{"compound": "FeHfNS2", "space_group": "P-3m1, #164", "method": "r2SCAN+rVV10", "D_calc [g/cm3]": 6.00, "energy above the convex hull of competing phases [meV per atom]": 85, "atomization energy per atom [eV/atom]": 5.73}
{"compound": "Zn2OTe", "space_group": "P21, #4", "method": "r2SCAN+rVV10", "D_calc [g/cm3]": 5.59, "energy above the convex hull of competing phases [meV per atom]": 80, "atomization energy per atom [eV/atom]": 3.20}
{"compound": "SnSe3", "space_group": "I4/mmm, #139", "method": "r2SCAN+rVV10", "D_calc [g/cm3]": 6.04, "energy above the convex hull of competing phases [meV per atom]": 229, "atomization energy per atom [eV/atom]": 3.00, "density of states at the Fermi level [per eV per atom]": 0.27}
{"compound": "palladosilicide (Pd2Si)", "method": "r2SCAN", "D_calc [g/cm3]": 9.45, "energy above the convex hull of competing phases [meV per atom]": -102, "atomization energy per atom [eV/atom]": 4.97, "density of states at the Fermi level [per eV per atom]": 0.19, "experiment": "density 9.589 g/cm³ (Fe2P type, X-ray density)"}
{"compound": "Bi2TiO5", "space_group": "P4mm, #99", "method": "optB86b-vdW", "D_calc [g/cm3]": 7.21, "energy above the convex hull of competing phases [meV per atom]": 165}
{"compound": "BaCO3", "space_group": "P-62m, #189", "method": "r2SCAN", "D_calc [g/cm3]": 3.96, "energy above the convex hull of competing phases [meV per atom]": 131, "atomization energy per atom [eV/atom]": 5.95, "experiment": "BaCO3 (witherite, Pnma): density 4.3 g/cm³"}
{"compound": "Sr4O2(SO4)S", "space_group": "P1, #1", "method": "r2SCAN", "D_calc [g/cm3]": 3.93, "energy above the convex hull of competing phases [meV per atom]": 75, "atomization energy per atom [eV/atom]": 5.05}
{"compound": "FeSc2RuTe6", "space_group": "Pc, #7", "method": "r2SCAN+rVV10", "D_calc [g/cm3]": 6.53, "energy above the convex hull of competing phases [meV per atom]": 262, "atomization energy per atom [eV/atom]": 4.11, "density of states at the Fermi level [per eV per atom]": 0.44}
{"compound": "CoRh2", "space_group": "Immm", "method": "r2SCAN", "D_calc [g/cm3]": 11.10, "energy above the convex hull of competing phases [meV per atom]": 81, "atomization energy per atom [eV/atom]": 5.14, "density of states at the Fermi level [per eV per atom]": 1.16}
{"compound": "Ti2AuZnSb3", "space_group": "Cm, #8", "method": "r2SCAN+rVV10", "D_calc [g/cm3]": 8.55, "energy above the convex hull of competing phases [meV per atom]": 64, "atomization energy per atom [eV/atom]": 3.75, "density of states at the Fermi level [per eV per atom]": 0.16}
{"compound": "V3C2", "space_group": "Cmcm, #63", "method": "r2SCAN", "D_calc [g/cm3]": 6.06, "energy above the convex hull of competing phases [meV per atom]": 27, "atomization energy per atom [eV/atom]": 6.44, "density of states at the Fermi level [per eV per atom]": 0.45}
{"compound": "TaWO5", "space_group": "P21/m, #11", "method": "r2SCAN+U", "D_calc [g/cm3]": 7.69, "energy above the convex hull of competing phases [meV per atom]": 49}
{"compound": "Cu2NbO4F", "space_group": "Cmc21, #36", "method": "r2SCAN", "D_calc [g/cm3]": 5.12, "energy above the convex hull of competing phases [meV per atom]": 94, "atomization energy per atom [eV/atom]": 5.15}
{"compound": "LiFeAsO4", "space_group": "I212121, #24", "method": "r2SCAN+U", "D_calc [g/cm3]": 3.63}
{"compound": "HfNbNi2", "space_group": "R3m, #160", "method": "r2SCAN", "D_calc [g/cm3]": 11.01, "energy above the convex hull of competing phases [meV per atom]": 69, "atomization energy per atom [eV/atom]": 5.83, "density of states at the Fermi level [per eV per atom]": 0.87}
{"compound": "Ba4Ag3Au15", "space_group": "R32, #155", "method": "r2SCAN", "D_calc [g/cm3]": 12.50, "atomization energy per atom [eV/atom]": 3.60, "density of states at the Fermi level [per eV per atom]": 0.209}